Q: What does RPBE give for a monoclinic Sc2TiSiO7(010) slab [Cm, No. 8] (thickness t = 13.2 Å) (remark: doubtful: it includes the strain energy of another functional's geometry)?
A: The surface energy is 1.07 J/m2.

Task: estimate the GGA-PBE result for the (100) surface of HfZrN [Pmn21] (4.9 Å film).
Answer: surface energy 2.19 J/m2